[r²SCAN+rVV10 and r²SCAN] orthorhombic ordered In₀.₅Ga₀.₅PS₄ in P222, no. 16: electron polaron binding energy = 109 meV, electron polaron effective mass = 8.8 m₀